With HSE06 hybrid DFT, we obtain for the (100) tetragonal KNaGdTaO5 surface (P4/nmm) (8.5-Å-thick slab) (remark: doubtful: it includes the strain energy of another functional's geometry) a γ_surf of 0.73 J/m2.